{"formula": "wurtzite AlN doped with Zr (6.25% of cation sites), charge-compensated by cation vacancies (2.08% of cation sites)", "case": "(0001) film at 0% biaxial strain, one quasi-random Al44Zr3N48 cell, lowest unconstrained path found for polarization reversal in 48 formula units", "xc": "r²SCAN", "remark": "not checked against measurements", "switching barrier [meV per formula unit]": 78.4}